First-principles data

We ran LDA on tetragonal HfO₂ (P42/nmc) whose cation sites are 6.25% La and 6.25% Al and whose O sites are 3.12% vacant for charge compensation (fully relaxed, single Hf₂₈La₂Al₂O₆₂ SQS) (remark: not checked against measurements; the tetragonal cell is distorted, and is tetragonal only on average) and found that its mean electronic dielectric constant is 5.06.
When the etch step (*Ge)(*Si)(*SiF)SiF → the surface without it + SiF2(g) (SiF2 leaving, with its neighbour's F; Ge in place of one of the site's Si neighbours) on Si(100) 2×1 with both atoms of every dimer bearing one F (1.18 nm² surface cell) is calculated with r²SCAN+rVV10 (remark: the saddle covers only part of the step), the ZPE correction to Ea is -0.09 eV.